DFT results

Formula, Method, Remark, Electron barrier [eV], Hole barrier [eV]
Nb(111)/In₄Sn₃O₁₂(001), r²SCAN+rVV10 with HSE06 band edges, this method failed a lab check: a barrier's change between two metals on one substrate, -0.805, 3.58
1L-BiOI/PdBi₂ interface, r²SCAN+rVV10 with HSE06 band edges, "this method failed a lab check: a barrier's change between two contacts, against spectra", -0.430, 2.48
Ni₃S₂(10-11)/Li₂O(111), r²SCAN+rVV10 with HSE06 band edges, this method failed a lab check: a barrier's change between two metals on one substrate, 4.37, 2.29
Pm-3m ScRh3(100) on I4/mmm Rb2CaH4(001), r²SCAN+rVV10 with HSE06 band edges, this method failed a lab check: a barrier's change between two metals on one substrate, 0.572, 3.85
PtSb(10-10)/cubic La₂O₃(110), r²SCAN+rVV10 with HSE06 band edges, this method failed a lab check: a barrier's change between two metals on one substrate, 1.84, 3.07
P63/mmc C(0001) on Pm-3m CsAu(110), r²SCAN+rVV10 with HSE06 band edges, this method failed a lab check: a barrier's change between two metals on one substrate, 1.40, -0.328
Im-3m K(100) on P2/c YTaO4(001), r²SCAN+rVV10 with HSE06 band edges, this method failed a lab check: a barrier's change between two metals on one substrate, 0.327, 5.31
I4/mcm TiSb2(112) on C2/c Nb2O5(100), r²SCAN+rVV10 with HSE06 band edges, this method failed a lab check: a barrier's change between two metals on one substrate, 0.256, 3.85